Sc₂Al₃Si₂ (space group C2/m) was studied in DFT-PBE, where its ΔHf equals -0.52 eV atom⁻¹.
Within DFT-r2SCAN, LuNi₄Sn (space group F-43m) is found to have a theoretical density of 10.56 g/cm³, a decomposition energy ΔEd (compound minus competing phases) of 7 meV atom⁻¹, a crystal binding energy relative to isolated atoms of 4.73 eV atom⁻¹ and a DOS at the Fermi level of 0.69 per eV per atom.
Within r2SCAN+rVV10, RuOF2 (space group C2/m) is found to have a theoretical density of 5.51 g/cm³, a decomposition energy ΔEd (compound minus competing phases) of 54 meV atom⁻¹, a crystal binding energy relative to isolated atoms of 4.46 eV atom⁻¹ and a DOS at the Fermi level of 0.18 per eV per atom.
Within DFT-r2SCAN, MnNi2Be2 (space group P4/mmm) is found to have a theoretical density of 6.55 g/cm³, a crystal binding energy relative to isolated atoms of 4.37 eV atom⁻¹ and a DOS at the Fermi level of 0.375 per eV per atom.